Calculated properties

[r2SCAN] an O vacancy near the interface of HfO2/SiO2 on Si(001) (model 2), 1.0 Å into the amorphous SiO2 from interface 1, the upper (001) face of Si against SiO2 (remark: one site in one model; one charge is only metastable; the same calculation in HSE06 missed its lab check): ε(+2/0) − E_VBM, Si = -1.03 eV
[HSE06] P replacing one Si atom near the interface of the Si4O5N2/Si(001) stack after H addition, 7.7 Å from interface 1 on the Si side (remark: one site in one model; a metastable level; its depth differs with its charge; this method missed its lab check): ε(+2/+1) − E_VBM, Si = 0.44 eV, ε(+1/0) − E_VBM, Si = 0.06 eV
[HISS] a Si vacancy near the interface of Al2O3 on Si(001), 1.8 Å into the Si from interface 2, the lower (001) face of Si against Al2O3, at a site bonded to 4 Si (remark: one site in one model; one charge is only metastable; the defect moves or rebonds away from this site; includes a wider rearrangement of the stack; not converged with the cell's size; the same calculation in HSE06 missed its lab check): ε(+2/0) − E_VBM, Si = -0.02 eV
[TASK] interstitial O near the interfaces of the Si(001)/SiO2/Hf0.5Zr0.5O2 stack, interface 1 (upper (001) face of Si, against SiO2), 0.6 Å deep in Si, 2 bonded Si neighbours when charged 0, 2 when charged -2 (remark: one site in one model; a metastable level in HSE06; its rebonding leaves an atom further out short of a bond; the defect moves or rebonds away from this site; not converged with the cell's size; its depth differs with its charge; the same calculation in HSE06 missed its lab check): ε(0/-1) − E_VBM, Si = 0.51 eV